Simulation summary

## β-Ga2O3 (space group C2/m), N on O's site next to Zn on Ga's site, charge +2, at a 4-fold site of Ga and a 3-fold site of O, C1 symmetry
PBEsol at r2SCAN's lattice results
N–O bond length at the defect: 1.270 angstrom

## Fe monomer on Rh(100)
DFT (PBEsol) results
remark: the same calculation in r2SCAN+rVV10 missed its lab check on barriers
lowest hopping diffusion barrier: 0.909 eV
energy barrier for the exchange mechanism with a surface atom: 1.363 eV

## CaMgSi2O6 glass, one N2 molecule, lowest-energy site in one cell, centered 2.71 Å from the nearest atom of the pristine glass, shortest contact N–Mg 2.64 Å
rev-vdW-DF2 on r2SCAN+rVV10 geometries results
remark: not checked against measurements; a learned potential made the glass
E(host + dissolved gas) − E(host) − E(free gas): -0.27 eV

## α-quartz GeO2, V_Ge, spin magnetic moments of 1 and 0 μB in charge states -1 and -2, respectively, metastable in charge state -1
HSE06 hybrid DFT results
remark: one charge is never the lowest (negative U)
trap level Et − Ev (-1/-2): 3.34 eV
trap depth Ec − Et (-1/-2): 2.24 eV